Calculated properties

crystal & symmetry & case & functional & result \\
\hline
ordered Hf$_{0.5}$Ti$_{1.5}$Ge & Fmm2 & - & PBEsol & density of states within about 0.4 eV of the Fermi energy 0.634 states/eV per atom; G$_{Hill}$ 97.13 GPa; polycrystalline Young's modulus (Hill) 236.4 GPa; highest Gamma-point phonon wavenumber of the calculated cell 325.8 cm⁻¹; formation energy referenced to the I4/mcm phases of Hf$_2$Ge and Ti$_2$Ge 21.16 meV/atom; VRH Poisson's ratio 0.217 \\
ordered In$_{0.25}$Al$_{0.75}$As & P3m1 & - & rev-vdW-DF2 & volume per atom 24.6 Å3/atom \\
Zn$_3$In$_2$O$_6$ & R3m & +1.5% biaxial strain in the (0001) plane & PET-OMAD-S (machine-learned potential) & strain energy E$_s$ 4.742 meV/atom; mean in-plane stress (negative in compression) 3.846 GPa \\
V$_3$Mo$_5$ & P4/mmm & - & PBEsol & volume per atom 14.4 Å3/atom \\
CuInPbTe$_3$Se & P1 & - & r²SCAN & crystallographic density D$_x$ 6.173 g/cm³; mean nearest-neighbour (NN) spacing 2.564 angstrom; cell length a 6.098 angstrom; lattice parameter b 6.131 angstrom; unit cell dimension c 7.401 angstrom; average Pb-site bond length (4 nearest neighbors) 2.868 angstrom \\
SrPtZn$_2$ & R$\bar{3}$m & - & BEEF-vdW & density of states within about 0.2 eV of the Fermi energy 0.472 states/eV per atom; mean Fermi speed 6.165 10⁵ m/s \\
ordered ZnS$_{0.5}$Se$_{0.5}$ & R3m & +2% biaxial strain in the (0001) plane & GLLB-SC & computed bandgap 2.57 eV \\
CaZnO2 & P4/mmm & - & PBEsol & formation energy from the elements -2.05 eV atom⁻¹ \\